Task: estimate the LAK on r2SCAN geometries result for crystalline silicon (Fd-3m) with 9.2×10²⁰ cm⁻³ of carbon impurities occupying 1.85% of the lattice sites (periodic array of neutral dopants, at the undoped r2SCAN lattice, no spin-orbit coupling) (remark: not checked against measurements; other states lie between the host-like edges).
Answer: computed gap between the doped cell's filled and empty bands (at the sampled k-points) 0.847 eV

Task: estimate the r²SCAN result for nitrogen-doped Si₃Ge (P-4m2) with [N_Si] = 1.5×10²¹ cm⁻³ (4.17% of that sublattice) (ordered alloy, periodic array of neutral dopants, site beside 4 Si, at the undoped r2SCAN lattice, site symmetry m, no spin-orbit coupling) (remark: not checked against measurements; another form is close in energy, and other methods may prefer it; other states lie between the host-like edges).
Answer: computed gap between the doped cell's filled and empty bands (at the sampled k-points) 0.323 eV